aqueous [Ti(C2H5NO2)(OH)3(H2O)2]⁺ ion, distorted octahedral, singlet, ligand bound by 1 carboxyl O, protonated at amine N; ligand, in any protonation state: glycinate | ωB97M-V/SMD//B3LYP-D4 with no outer waters | Wiberg bond index (WBI) for Ti–O(carboxyl): 0.47 | lowest Ti–OH WBI: 0.83 | maximum Ti–OH Wiberg bond index: 1.05 | lowest Wiberg index between titanium and an aqua ligand: 0.22 | max. WBI(Ti–OH2): 0.27
an interstitial O2 molecule in amorphous In-Zn oxide (In:Zn = 5:1), at a site beside a void where it rests at charge 0 as a triplet O2 molecule, with O bonded to no metal, and O bonded to no metal, Fermi level at the conduction band minimum, against O2 gas | HISS (remark: a learned potential made the glass; not checked against measurements, and a related check on crystals missed; without dispersion; one site in one model) | E_f (q = 0): 1.17 eV | E_f (q = -2): -0.82 eV
CH2C(C)CH surface species on a RuAl(100) slab with aluminum termination | RPBE//rev-vdW-DF2 (remark: the same calculation in rev-vdW-DF2 missed its lab check) | formation energy referenced to gas-phase CH4 and H2: 7.01 eV
a-SiO2 (4.1 OH/nm²), O atom (in a molecule with no bond to the surface; bonded to C and Si; one of 4 alike) of intact adsorbed Si(OEt)4, coverage 0.69 per nm² | r2SCAN on r2SCAN+rVV10 geometries (remark: one small patch, and a learned potential made the glass; the surface is metastable, as it has a lower form) | Bader effective charge of oxygen in the ground state: -1.39 e | Bader charge of O with the core hole (hole charge included): -0.79 e | adsorbate's uptake of Bader electrons in response to core ionisation (overstates the charge transfer): 0.05 | CLS_max − CLS_min for O 1s over like atoms (initial state): 0.63 eV
Hf(N(CH3)2)4 adspecies on the (100) surface of Hf/N-terminated HfN | rev-vdW-DF2 (remark: this method missed its lab check; the program warned about an electronic state) | adsorbate binding energy (negative = attractive): -3.17 eV | ΔE_form (ref. Hf(s), CH4(g), NH3(g), H2(g)): 2.55 eV
unsupported 8-cation-layer slab model of the (0001) surface of α-Al2O3 (corundum, R-3c), indexed on a 4.8 × 4.8 × 13.0 Å cell, with 1 × (O added as a peroxide) on each face per 20 Å² cell | r2SCAN+rVV10 (remark: not checked against measurements) | expansion (+) or contraction (−) of the 1–2 cation layer spacing relative to bulk (numbering starts at the outermost layer, both faces averaged): -11.7 % | expansion (+) or contraction (−) of the 2–3 cation layer spacing relative to bulk (numbering starts at the outermost layer, both faces averaged): 3.3 % | expansion (+) or contraction (−) of the 3–4 cation layer spacing relative to bulk (numbering starts at the outermost layer, both faces averaged): 0.0 % | expansion (+) or contraction (−) of the 4–5 cation layer spacing relative to bulk (numbering starts at the outermost layer, both faces averaged): -0.1 %
V_O near the a-SiO2/a-InGaZnO4 interface, model 2, 1.8 Å into the amorphous SiO2 from interface 1, total charge 0, reaction: Si-Si + NH3 → Si-NH2 + H-Si | r2SCAN meta-GGA (remark: one path at one site in one model; may include a change elsewhere in the stack; more than one step, with one saddle converged; not checked against measurements) | transition-state energy relative to the isolated neutral site and gas-phase NH3: 0.37 eV
C in place of one Ni atom 2.1 Å below the Al/Ni-terminated NiAl(110) surface, C relaxes off the site | rev-vdW-DF2 (remark: this method missed its lab check on pure metals; metastable, as the impurity lies over 1 eV lower away from the site) | substitution energy E_sub with μ_C = E(CH4) − 2 E(H2) in the gas phase and μ_Ni from FM bulk Ni: 4.40 eV | E_seg (vs. equivalent site 4.2 Å deep, negative when this site is preferred): -0.08 eV